Calculated properties

the reaction CCCHCO* → CHCC* + CO* on Si-terminated CoSi2(111)
functional: rev-vdW-DF2
C···C distance in the TS, breaking bond: 1.90 angstrom
modulus of the imaginary harmonic frequency of the transition structure on a rigid slab: 433 1/cm
q_ads(TS), net Bader charge: -1.79 e
ZPE difference between transition state and initial state: -0.07 eV

dissociation of an adsorbed C6 chain into CCCC* and C2* on the Al/Co-terminated CoAl(110) surface, chain-C6: a chain of bare carbon atoms
functional: rev-vdW-DF2
remark: the barrier may be too low, as DFT didn't follow the whole path
C···C distance in the TS, breaking bond: 1.92 angstrom
modulus of the imaginary harmonic frequency of the transition structure on a rigid slab: 239 1/cm
q_ads(TS), net Bader charge: -3.31 e
ZPE difference between transition state and initial state: -0.02 eV

dissociation step C2_ads → 2 C_ads on Mo(321)
functional: rev-vdW-DF2
C···C distance in the TS, breaking bond: 1.97 angstrom
modulus of the imaginary harmonic frequency of the transition structure on a rigid slab: 429 1/cm
q_ads(TS), net Bader charge: -1.93 e
ZPE difference between transition state and initial state: -0.07 eV

CCCCC(a) → CCCC(a) + C(a), RhAl(110), Al/Rh termination
functional: rev-vdW-DF2
C···C distance in the TS, breaking bond: 2.13 angstrom
modulus of the imaginary harmonic frequency of the transition structure on a rigid slab: 330 1/cm
q_ads(TS), net Bader charge: -3.02 e
ZPE difference between transition state and initial state: -0.05 eV

CCHCHCCCO(a) → CCHCHCC(a) + CO(a) on the rhodium (211) surface
functional: rev-vdW-DF2
C···C distance in the TS, breaking bond: 1.75 angstrom
modulus of the imaginary harmonic frequency of the transition structure on a rigid slab: 385 1/cm
q_ads(TS), net Bader charge: -0.91 e
ZPE difference between transition state and initial state: -0.05 eV

the reaction CCHC* → CHC* + C* on Co(0001)
functional: rev-vdW-DF2
remark: the barrier may be too low, as DFT didn't follow the whole path
C···C distance in the TS, breaking bond: 2.02 angstrom
modulus of the imaginary harmonic frequency of the transition structure on a rigid slab: 191 1/cm
q_ads(TS), net Bader charge: -1.20 e
ZPE difference between transition state and initial state: -0.07 eV

CHCCHCCHCO(a) → CHCCHCCH(a) + CO(a) on the ruthenium (0001) surface
functional: rev-vdW-DF2
C···C distance in the TS, breaking bond: 1.59 angstrom
modulus of the imaginary harmonic frequency of the transition structure on a rigid slab: 110 1/cm
q_ads(TS), net Bader charge: -1.06 e
ZPE difference between transition state and initial state: -0.05 eV

dissociation step *CHCHCCHCH → *CHCHC + *C2H2 on the Al-terminated (001) facet of theta-phase CuAl2
functional: rev-vdW-DF2
remark: a much lower path may exist
C···C distance in the TS, breaking bond: 2.04 angstrom
modulus of the imaginary harmonic frequency of the transition structure on a rigid slab: 337 1/cm
q_ads(TS), net Bader charge: -4.50 e
ZPE difference between transition state and initial state: -0.12 eV

CHCCH* → CHC* + CH* reaction on silicon-terminated PtSi(011) (axes b < a < c)
functional: rev-vdW-DF2
C···C distance in the TS, breaking bond: 2.21 angstrom
modulus of the imaginary harmonic frequency of the transition structure on a rigid slab: 332 1/cm
q_ads(TS), net Bader charge: -1.55 e
ZPE difference between transition state and initial state: -0.12 eV

elementary step CHCHCHCHC* → CHCHCHC* + CH* on IrAl(110) with mixed Al/Ir termination
functional: rev-vdW-DF2
C···C distance in the TS, breaking bond: 2.07 angstrom
modulus of the imaginary harmonic frequency of the transition structure on a rigid slab: 371 1/cm
q_ads(TS), net Bader charge: -1.79 e
ZPE difference between transition state and initial state: -0.09 eV

reaction C2H2* → 2 CH* on Ni/Si-terminated NiSi(010) (axes b < a < c)
functional: rev-vdW-DF2
remark: the barrier may be too low, as DFT didn't follow the whole path
C···C distance in the TS, breaking bond: 2.19 angstrom
modulus of the imaginary harmonic frequency of the transition structure on a rigid slab: 161 1/cm
q_ads(TS), net Bader charge: -2.23 e
ZPE difference between transition state and initial state: -0.08 eV

the reaction C2H6* → 2 CH3* on Si-terminated tetragonal WSi2(112)
functional: rev-vdW-DF2
C···C distance in the TS, breaking bond: 2.22 angstrom
modulus of the imaginary harmonic frequency of the transition structure on a rigid slab: 754 1/cm
q_ads(TS), net Bader charge: -0.21 e
ZPE difference between transition state and initial state: -0.13 eV

*CH3CH → *CH3 + *CH on the Si-terminated (110) facet of Mo3Si
functional: rev-vdW-DF2
C···C distance in the TS, breaking bond: 2.10 angstrom
modulus of the imaginary harmonic frequency of the transition structure on a rigid slab: 449 1/cm
q_ads(TS), net Bader charge: -1.20 e
ZPE difference between transition state and initial state: -0.09 eV

the reaction CHC* → CH* + C* on Si-terminated C49-TiSi2(021) (axes a < c < b)
functional: rev-vdW-DF2
C···C distance in the TS, breaking bond: 1.98 angstrom
modulus of the imaginary harmonic frequency of the transition structure on a rigid slab: 447 1/cm
q_ads(TS), net Bader charge: -3.04 e
ZPE difference between transition state and initial state: -0.06 eV

reaction cyclo[CCCHCHCH]* → CHCHCHCC* on Ni-terminated δ-Ni2Si(100) (axes b < a < c)
functional: rev-vdW-DF2
C···C distance in the TS, breaking bond: 2.10 angstrom
modulus of the imaginary harmonic frequency of the transition structure on a rigid slab: 277 1/cm
q_ads(TS), net Bader charge: -1.74 e
ZPE difference between transition state and initial state: -0.07 eV

the reaction CH2CH* → CH2* + CH* on Co/Si-terminated CoSi(100)
functional: rev-vdW-DF2
C···C distance in the TS, breaking bond: 2.10 angstrom
modulus of the imaginary harmonic frequency of the transition structure on a rigid slab: 344 1/cm
q_ads(TS), net Bader charge: -1.50 e
ZPE difference between transition state and initial state: -0.10 eV

dissociation of adsorbed CH2CC to adsorbed CH2C and C on the Ru/Si termination of CsCl-type RuSi(110)
functional: rev-vdW-DF2
C···C distance in the TS, breaking bond: 1.83 angstrom
modulus of the imaginary harmonic frequency of the transition structure on a rigid slab: 310 1/cm
q_ads(TS), net Bader charge: -2.32 e
ZPE difference between transition state and initial state: -0.04 eV

elementary step CH3C* → CH3* + C* on Mo5Si3(110) with Si termination
functional: rev-vdW-DF2
C···C distance in the TS, breaking bond: 2.05 angstrom
modulus of the imaginary harmonic frequency of the transition structure on a rigid slab: 473 1/cm
q_ads(TS), net Bader charge: -1.56 e
ZPE difference between transition state and initial state: -0.10 eV

cyclo[CCHCHCHCH](ads) → CHCHCHCCH(ads) on Cu(111)
functional: rev-vdW-DF2
C···C distance in the TS, breaking bond: 2.17 angstrom
modulus of the imaginary harmonic frequency of the transition structure on a rigid slab: 377 1/cm
q_ads(TS), net Bader charge: -0.78 e
ZPE difference between transition state and initial state: -0.11 eV

splitting of CH3CH* into CH3* and CH* on the tetragonal MoSi2(112) surface with silicon as the outermost layer
functional: rev-vdW-DF2
C···C distance in the TS, breaking bond: 2.06 angstrom
modulus of the imaginary harmonic frequency of the transition structure on a rigid slab: 544 1/cm
q_ads(TS), net Bader charge: -1.44 e
ZPE difference between transition state and initial state: -0.09 eV

the reaction CHCCHCHC* → CHCHC* + CHC* on N-terminated ε-TaN(10-11)
functional: rev-vdW-DF2
remark: the barrier may be far too high, as the path may not begin at the reactant's lowest pose
C···C distance in the TS, breaking bond: 1.93 angstrom
modulus of the imaginary harmonic frequency of the transition structure on a rigid slab: 286 1/cm
q_ads(TS), net Bader charge: -2.03 e
ZPE difference between transition state and initial state: -0.03 eV

elementary step CCCC* → CCC* + C* on Al3Ta(110) with Al termination
functional: rev-vdW-DF2
C···C distance in the TS, breaking bond: 2.12 angstrom
modulus of the imaginary harmonic frequency of the transition structure on a rigid slab: 329 1/cm
ZPE difference between transition state and initial state: -0.07 eV

the reaction chain-C6* → CCCC* + C2* on Si-terminated TaSi2(10-12), chain-C6: a chain of bare carbon atoms
functional: rev-vdW-DF2
C···C distance in the TS, breaking bond: 2.21 angstrom
modulus of the imaginary harmonic frequency of the transition structure on a rigid slab: 240 1/cm
q_ads(TS), net Bader charge: -5.94 e
ZPE difference between transition state and initial state: -0.09 eV

the reaction CCCCC* → CCCC* + C* on Al-terminated Al3Ti(110)
functional: rev-vdW-DF2
C···C distance in the TS, breaking bond: 2.41 angstrom
modulus of the imaginary harmonic frequency of the transition structure on a rigid slab: 52 1/cm
q_ads(TS), net Bader charge: -6.50 e
ZPE difference between transition state and initial state: -0.06 eV